dissociation of adsorbed HCN into CN* and H* on Si-terminated t-MoSi$_2$(112) (tetragonal); rev-vdW-DF2 (remark: this method missed its lab check); energy of the transition state relative to the gas-phase reactant: -0.33 eV
the fcc Cu(111) / Zr-terminated CuAl2-type Zr2Si(110) junction, listed from the bottom up, matched at 13:3 surface cells, strained by up to 1.4%, each crystal's close-packed rows turned from the last one's by 11°; PBEsol + Landauer transport (remark: the same calculation in r2SCAN missed its lab check on sharp joins of pure metals; an idealized interface); specific resistance: 3.76 fΩ m²; mean electron reflection probability (incident from the lower Cu): 84.5 %; mean electron reflection probability (incident from the upper Zr2Si): 45.2 %; Landauer conductance per area: 0.1726 ×10¹⁵ S/m²
Pca2_1 HfO$_2$:(Y,Sc) with 6.25% Y and 6.25% Sc on the cation sublattice and 3.12% charge-compensating V_O on the O sublattice, stress-free, one quasi-random Hf28Y2Sc2O62 cell, single domain, axis 1 the long one and 3 along the polarization as counted from fluorite; DFT (r2SCAN) (remark: not checked against measurements); elastic constant C11: 361 GPa; elastic constant C22: 383 GPa; elastic constant C33: 393 GPa; elastic constant C23: 129 GPa; elastic constant C13: 113 GPa; elastic constant C12: 141 GPa
monoclinic (P21/c) HfO2, clamped to the polar phase's (111) plane at -3% biaxial strain, in its own lowest orientation; DFT-LDA (remark: not checked against measurements; the monoclinic phase is strongly distorted); shortest edge of the pseudocubic cell: 4.963 Å; middle edge of the pseudocubic cell: 5.085 Å; longest edge of the pseudocubic cell: 5.271 Å